Simulation summary

[DFT (r2SCAN)] a-InGaZnO4 at a low density of 4.75 g/cm³, Zn atom (bonded to 4 O; 3.80 Å from the defect) at interstitial H (charge -1; as H on metal; nearest metals In at 1.7 Å, Zn at 3.2 Å, Ga at 3.4 Å, Ga at 3.7 Å and Zn at 3.8 Å) (remark: such values missed their lab check; a learned potential made the glass; usually not the lowest form at this charge; the sign means little, as η is near 1): quadrupole coupling C_Q of ⁶⁷Zn = -17.8 MHz, field-gradient asymmetry η = 0.95